First-principles data

r2SCAN gives Pt4CuAl3 (space group Pmmm) an average DOS within approximately ±0.4 eV of the Fermi level of 0.264 states/eV per atom.
vdW-DF3-opt1 gives orthorhombic Zr$_{4}$TaWAu$_{2}$ (space group Pmma) (2 + 2 superlattice) (remark: doubtful: it includes the strain energy of another functional's geometry) a ΔE$_{f}$ of -0.28 eV per atom.
LDA predicts that triclinic Co$_{2}$NiPdSi$_{4}$ (space group P1) (1 + 1 superlattice) (remark: doubtful: it includes the strain energy of another functional's geometry) has a ΔE$_{f}$ of -0.56 eV per atom.
PBEsol gives NbCo4Cu (space group F-43m) a mean atomic volume of 11.5 Å³/atom.
LDA gives cubic Co$_{2}$NiAl (space group Fm$\bar{3}$m) a magnetization M of 0.57 Bohr magnetons per atom.
PBEsol gives orthorhombic HgZn$_{2}$SeTe$_{2}$ (space group C222) a mean atomic volume of 25.1 Å³/atom.
PBEsol+D3 predicts that a 2D slab of Po$_{2}$Bi$_{2}$S has a calculated smallest direct gap of 0.769 eV.
PET-MAD-S 1.6 (machine-learned potential) gives hexagonal BaCuAs (space group P6$_{3}$/mmc) a mean atomic volume of 25.1 Å³/atom.
r2SCAN predicts that orthorhombic Rb$_{2}$MnBr$_{2}$Cl$_{2}$ (space group Cmm2) (2 + 2 superlattice) (remark: not the ground state; doubtful) has an electron effective mass of 1.23 m₀.
TPSS predicts that tetragonal Pt$_{2}$CuIn (space group I4/mmm) has an average DOS within approximately ±0.4 eV of the Fermi level of 0.286 states/eV per atom.
MACE-MPA-0 (machine-learned potential) gives orthorhombic YNi$_{2}$SiGe (space group Pma2) (2 + 2 superlattice) a K$_{0}$ of 119 GPa.
r2SCAN predicts that orthorhombic ZrTiTa$_{2}$Co$_{2}$ (space group Cmme) (2 + 2 superlattice) has a mean atomic volume of 15.7 Å³/atom.